Calculated properties

Within PET-OMat-S (machine-learned potential), ordered In0.2Al0.8P (space group R3m, no. 160) is found to have an elastic constant C44 of 38.29 GPa, a Poisson's ratio (Hill average) of 0.264, a Vickers hardness (empirical estimate) of 6.518 GPa, a longitudinal speed of sound in a polycrystal of 6.857 km/s, a transverse speed of sound in a polycrystal of 3.882 km/s and an elastic Debye temperature of 459.5 K.
Within PET-OMAD-S (machine-learned potential), GaIn2Sb3 (space group P3m1, no. 156) is found to have an elastic constant C44 of 19.48 GPa, a Poisson's ratio (Hill average) of 0.285, a Vickers hardness (empirical estimate) of 3.282 GPa, a longitudinal speed of sound in a polycrystal of 3.578 km/s, a transverse speed of sound in a polycrystal of 1.961 km/s and an elastic Debye temperature of 203.9 K.
Ti4InSiN2 (space group P-6m2, no. 187) was studied in PET-OMat-S (machine-learned potential), where its elastic constant C44 equals 109.2 GPa, its Poisson's ratio (Hill average) equals 0.247, its longitudinal speed of sound in a polycrystal equals 7.004 km/s, its transverse speed of sound in a polycrystal equals 4.061 km/s and its elastic Debye temperature equals 563.8 K.
MgHg5ZnTe7 (space group R3m) was studied in PBEsol, where its elastic constant C44 equals 12.31 GPa, its Poisson's ratio (Hill average) equals 0.347, its longitudinal speed of sound in a polycrystal equals 2.929 km/s, its transverse speed of sound in a polycrystal equals 1.416 km/s and its elastic Debye temperature equals 147.1 K.
ordered Ba0.5Ca0.5CuSi (space group P-3m1, no. 164) was studied in MACE-MPA-0 (machine-learned potential), where its elastic constant C44 equals 28.56 GPa, its Poisson's ratio (Hill average) equals 0.268, its longitudinal speed of sound in a polycrystal equals 4.356 km/s, its transverse speed of sound in a polycrystal equals 2.454 km/s and its elastic Debye temperature equals 287.1 K.
Within PET-OMat-S (machine-learned potential), Sc2Ru3Sn (space group P-3m1, no. 164) is found to have an elastic constant C44 of 75.50 GPa, a Poisson's ratio (Hill average) of 0.303, a longitudinal speed of sound in a polycrystal of 5.369 km/s, a transverse speed of sound in a polycrystal of 2.853 km/s and an elastic Debye temperature of 372.3 K.
Within PET-OMAD-S (machine-learned potential), ordered Ta0.5Nb0.5Mo (space group P4/mmm, no. 123) is found to have an elastic constant C44 of 40.97 GPa, a Poisson's ratio (Hill average) of 0.379, a longitudinal speed of sound in a polycrystal of 4.871 km/s, a transverse speed of sound in a polycrystal of 2.151 km/s and an elastic Debye temperature of 285.1 K.
Within MACE-MPA-0 (machine-learned potential), LiInTe2 (space group P-3m1, no. 164) is found to have an elastic constant C44 of 10.65 GPa, a Poisson's ratio (Hill average) of 0.333, a longitudinal speed of sound in a polycrystal of 2.863 km/s, a transverse speed of sound in a polycrystal of 1.434 km/s and an elastic Debye temperature of 159.0 K.
Within PET-OMAD-S (machine-learned potential), BSi2P (space group I-42d, no. 122) is found to have an elastic constant C44 of 102.8 GPa, a Poisson's ratio (Hill average) of 0.213, a Vickers hardness (empirical estimate) of 12.68 GPa, a longitudinal speed of sound in a polycrystal of 9.228 km/s, a transverse speed of sound in a polycrystal of 5.574 km/s and an elastic Debye temperature of 743.2 K.
Within rVV10, CdSnS3 (space group R-3, no. 148) is found to have an elastic constant C44 of 6.11 GPa and a Poisson's ratio (Hill average) of 0.402.
Ta3V3CN2 (space group P3m1) was studied in PET-OMAD-S (machine-learned potential), where its elastic constant C44 equals 72.26 GPa, its Poisson's ratio (Hill average) equals 0.322, its longitudinal speed of sound in a polycrystal equals 5.696 km/s, its transverse speed of sound in a polycrystal equals 2.921 km/s and its elastic Debye temperature equals 427.0 K.
Nb4AlSiC2 (space group P-6m2) was studied in MACE-MPA-0 (machine-learned potential), where its elastic constant C44 equals 115.5 GPa, its Poisson's ratio (Hill average) equals 0.282, its longitudinal speed of sound in a polycrystal equals 6.694 km/s, its transverse speed of sound in a polycrystal equals 3.690 km/s and its elastic Debye temperature equals 503.7 K.